DFT results

orthorhombic actinium tungsten molybdenum nitride (AcW₄Mo₂N₉) (Amm2, no. 38) | r²SCAN | net magnetic moment 0.00 μB per atom
rhombohedral lithium lanthanum telluride (LiLaTe₂) (R3̄m, no. 166) | r²SCAN+rVV10 | net magnetic moment 0.00 μB per atom
cubic gadolinium aluminum oxide (Gd₃AlO) (Pm3̄m, no. 221) | r²SCAN | net magnetic moment 0.00 μB per atom
trigonal HfAl₄Si₂C₆ (P3̄m1, no. 164) | r²SCAN | net magnetic moment 0.00 μB per atom
orthorhombic Zr₂Ti₆N₈Te (Cmmm, no. 65) | r²SCAN | net magnetic moment 0.00 μB per atom
rhombohedral Cs-Rb-Hg compound CsRbHg (R3m, no. 160) | vdW-DF-cx | net magnetic moment 0.00 μB per atom
stannite copper cadmium germanium selenide | r²SCAN | net magnetic moment 0.00 μB per atom
orthorhombic neodymium indium selenide (Nd₃InSe₆) (P2₁2₁2, no. 18) | r²SCAN (remark: 4f moments left out) | net magnetic moment 0.00 μB per atom
Ti48SnSi15 (P-6m2) | r²SCAN | net magnetic moment 0.00 μB per atom
orthorhombic Cu₂Si₂O₅ (I2₁2₁2₁, no. 24) | r²SCAN+U+rVV10 | net magnetic moment 0.00 μB per atom
trigonal tantalum gold carbide (Ta₈Au₃C₄) (P3̄m1, no. 164) | r²SCAN | net magnetic moment 0.00 μB per atom
trigonal platinum aluminum selenide (PtAl₂Se₄) (P3̄m1, no. 164) | rev-vdW-DF2 | net magnetic moment 0.00 μB per atom
monoclinic CsY₈Zr₂Co₂Ni₆Bi₈Te₄ (Pm, no. 6) | r²SCAN+rVV10 | net magnetic moment 0.00 μB per atom
La2Zr2O5S2 (I4/mmm) | r²SCAN | net magnetic moment 0.00 μB per atom
ZnAl2GeAs4 (Cmc21) | r²SCAN | net magnetic moment 0.00 μB per atom
rhombohedral Zr₄O₂N₃ (R3̄m, no. 166) | r²SCAN | net magnetic moment 0.00 μB per atom